Zn2MnI6 (P-31m) / DFT-HSE06 / net spin moment: 0.6 μB per atom
MgTa2O6 (Imm2) / MACE-MPA-0 (machine-learned potential) / lowest optical phonon frequency at Γ (imaginary shown as negative): 68.64 cm^-1
Na2GeN2 (I4/mmm), +0.75% equibiaxial strain in (100) / DFT-r2SCAN / mean atomic volume: 16 A^3/atom
La6IrO12 (R-3), uniaxially strained by +0.8% along [0001] / DFT-PBEsol (remark: without LO-TO splitting) / highest Γ-point phonon frequency: 654 cm^-1
MgIn2S2Te2 (C2) / DFT-PBEsol (remark: doubtful) / mean clamped-ion dielectric constant: 7.537 / static refractive index n(0) averaged over directions: 2.745
WRuIrCu (Pmmm) / DFT-PBEsol / heat of formation: 0.1 eV/atom
LaPt4Zn (F-43m) / DFT-PBEsol / lowest optical phonon frequency at Γ (imaginary shown as negative): 30.82 cm^-1 / EPC constant λ: 0.634 / electronic MFP λe (T = 300 K): 4.329 nm
Ca2MgGa3 (R-3m) / AM05 / theoretical band gap: 0.0 eV